An O atom (bonded to 2 Ga and 1 Zn; 3.47 Å from the defect) at an O vacancy (charge +2; the missing O was bonded to 1 Ga and 2 Zn; nearest metals Ga at 2.0 Å, Zn at 2.1 Å, Zn at 2.7 Å, Ga at 3.1 Å and Ga at 3.1 Å) in InGaZnO4 (amorphous, quench rate = 3 K/ps) was studied in r²SCAN (remark: such values missed their lab check; a learned potential made the glass; the structure isn't a minimum in HSE06; includes a lasting rearrangement of the glass), where its quadrupole coupling C_Q of ¹⁷O equals 4.80 MHz and its field-gradient asymmetry η equals 0.44.